formula  symmetry  system  functional  remark  result
amorphous SiBCN with 8% H (modelled as Si28B24N54C8H10)  -  one Ar atom, at one cell's lowest site, centred 2.57 Å from the nearest atom of the undisturbed glass, closest contact Ar to H 2.59 Å  r²SCAN+rVV10  not checked against measurements; the glass is a bond-switching model  gas insertion energy E_ins (w.r.t. the free gas, negative for binding) -0.16 eV; zero-point energy (ZPE) contribution to the energy of solution 0.02 eV
wurtzite AlN  P6_3mc, No. 186  Ge dopant on an Al site (Ge_Al), net spin 0 μB at charge +1 and 1 μB at charge 0  DFT-r2SCAN  one charge is never the lowest (negative U); from an extrapolated curve; such values missed their lab check  relaxation energy in charge state 0, from the equilibrium geometry of charge state +1 1.16 eV; Huang–Rhys factor in charge state 0, starting from the geometry of charge state +1 24
wurtzite Ga0.75Sc0.25N with Y on 12.5% of the cation sites  -  stress-free, one quasi-random Ga30Sc12Y6N48 cell, single domain  r²SCAN+rVV10  not checked against measurements  stiffness coefficient C11 257 GPa; stiffness coefficient C12 143 GPa; stiffness coefficient C13 122 GPa; stiffness coefficient C33 199 GPa; stiffness coefficient C44 76 GPa
clean amorphous InGaZnO4 surface  -  surface Ga atom (bonded to 4 O, and to N of the adsorbate; 1.8 Å below the adsorbate-free surface's top heavy atom) beside intact adsorbed Ti(NMe2)4, coverage 0.86 per nm²  r²SCAN+rVV10  one small patch, and a learned potential made the glass; at best metastable, as a reacted form is lower  shortest Ga–O bond length 1.86 Å; longest Ga–O bond length 2.09 Å; Ga–N bond length to the adsorbate 1.97 Å
OH-terminated m-HfO2(-111) (terminal OH: 2.3 nm⁻², bridging OH: 2.3 nm⁻²)  -  F atom (in F4HMoO; bonded to Mo, and to Hf of the surface; one of 2 alike) of the adsorbed product of the step O-MoF5* + H2O → O-MoF4(OH)* + HF (earlier: MoF6 binds at O-H and loses F as HF), coverage 0.76 per nm²  HSE06 ΔSCF on r²SCAN+rVV10 geometries  not checked against measurements; the product may have lower forms  F 1s XPS chemical shift referenced to the F atom bonded to Mo in the free MoF6 molecule -3.07 eV
layered hexagonal Al0.75Sc0.25N alloyed with Ga (16.7% of the cation sublattice), flat layers imposed  -  clamped to the wurtzite phase's (0001) plane at +2% biaxial strain, one quasi-random Al28Sc12Ga8N48 cell  DFT-PBEsol  not checked against measurements  relative energy (wurtzite film = 0) 172.3 meV per formula unit
adsorbate-free Co (0001) facet  -  Mo atom (in Cl2MoO; bonded to O and 2 Cl, and to 2 Co of the surface) of reacted MoOCl4 (split into Cl2MoO (on Co) and 2 × Cl (on Co)), coverage 1.19 per nm²  r²SCAN+rVV10  other products may be lower  bond length d(Mo-O) 1.81 Å; shortest Mo–Cl bond length 2.27 Å; longest Mo–Cl bond length 2.35 Å; distance from Mo to the nearest surface Co atom 2.22 Å; longest adsorbate–surface Mo–Co bond 2.74 Å; height h above the top non-H atom of the adsorbate-free slab 2.0 Å
ZrO2:Sr (6.25 cat%) in the monoclinic P21/c phase with compensating V_O on 3.12% of sites  -  clamped to the polar phase's (001) plane at 0% biaxial strain, in its own lowest orientation, one quasi-random Zr30Sr2O62 cell  r²SCAN+rVV10  -  mean Born effective charge on Sr atoms 2.65 e; mean Born effective charge on Zr atoms 5.24 e; mean Born effective charge on O atoms -2.62 e
amorphous SiO2 with 4.1 OH per nm²  -  reaction O-[C5H15N2Si]* + HfCl4 → O-HfCl3* + [C5H15N2Si]Cl at a full inhibitor layer of tris(dimethylamino)(methyl)silane (bound by SiMe(NMe2)3 + H* → SiC5H15N2* + C2H7N; 1.4 per nm²), 1.45 nm² cell, gas at 10 Pa  transition-state theory on ωB97M-V//r²SCAN+rVV10  not checked against measurements; an unconfirmed saddle; one patch of a glass that a learned potential made; other bonds change too; the slab has a lower form; with estimated vibrations  base-10 logarithm of the unimolecular rate constant from the adsorbed state in s⁻¹ at 250 °C -0.4
a-InGaZnO (In:Ga:Zn = 4:2:3)  -  Zn atom (bonded to 4 O at 1.91 to 2.17 Å), defect-free, quenched sample 1  HSE06 on r²SCAN geometries  such values missed their lab check; a learned potential made the glass  zinc-67 quadrupolar coupling C_Q -21.5 MHz
aqueous conversion of [La(C6H4O2)(H2O)7]⁺ (capped square antiprismatic, singlet, ligand bound by 2 phenolic O) to [La(C6H4O2)(H2O)5]⁺ (capped octahedral, singlet, ligand bound by 2 phenolic O)  -  balanced by liquid water; ligand, in any protonation state: catecholate  LC-ωPBE-D3(BJ)/SMD//B3LYP-D4 with no outer waters  not checked against measurements  standard ΔG at 25 °C -6.6 kJ/mol
amorphous Si3N4 film surface with NH2 and NH site densities of 4.3 and 4.3 nm⁻², respectively  -  reaction N-H* + Hf(NEtMe)4 → N-Hf(NEtMe)3* + HNEtMe (Hf(NEtMe)4 = tetrakis(ethylmethylamido)hafnium), 2.33 nm² cell, gas at 10 Pa  transition-state theory on r²SCAN+rVV10  this method missed its lab check on sticking probabilities; its edge-sharing tetrahedra may be unusually reactive; one patch of a glass that a learned potential made; the slab has a lower form  log10(net TOF / s⁻¹) at 150 °C, without competing reactions 3.8; log10(net TOF / s⁻¹) at 250 °C, without competing reactions 2.3; log10(net TOF / s⁻¹) at 350 °C, without competing reactions 1.2; log10(net TOF / s⁻¹) at 450 °C, without competing reactions 0.4
hydrogenated amorphous silicon carbonitride (SiCN:H) with 39% H (modelled as Si36N22C28H54)  -  reaction Si-C + H2 → Si-H + H-C of one molecule with one Si-C bond, mean over 3 typical bonds  rev-vdW-DF2 on r²SCAN+rVV10 geometries  barely checked against measurements; the glass is a bond-switching model; probably about 0.2 eV too low, to judge by coupled cluster on molecules  energy of the transition state with respect to the separated reactants (free molecule and glass) 3.23 eV; ETS − E(lowest state of the molecule beside the bond) 3.27 eV
fluorinated (111) facet of bixbyite In2O3 carrying 10.1 F per square nanometre  -  etch step *InF4 + *O + HF(g) + HF(g) → *InF4-F + *O-H + HF(g) (HF splitting its H-F bond over InF4 and O, with a second HF as the proton's relay), 1.78 nm² cell  RPBE//r²SCAN+rVV10  not checked against measurements; a barrierless path may exist; a higher saddle may lie on the way; other bonds change too; the saddle covers only a later part of the step; the saddle may be that of another motion; the surface has many forms, and lower ones may exist  reaction barrier with respect to the adsorbed reactant 0.40 eV; overall energy barrier, desorption included (largest energy rise from any state to any later state) 0.54 eV
an extra Al atom in amorphous InGaZnO4  -  Fermi level at mid-gap  DD-PBE0 on r²SCAN geometries  not checked against measurements; a learned potential made the glass  charge state with the lowest formation energy 3 e
gas-phase proton-transfer reaction Ga(C2H5)3 + N2H4 → Ga(NH2NH)(C2H5)2 + C2H6  -  -  ωB97X-D3(BJ)  -  length of the first reactant's gallium–carbon bond undergoing reaction 1.98 Å; Mayer bond order of the reacting Ga-C bond in the first reactant 1.01; Hirshfeld charge q_Ga in reactant 1 0.50 e; r(H-N) for the reacting bond of reactant 2 1.02 Å; MBO of the reacting H–N bond in reactant 2 0.99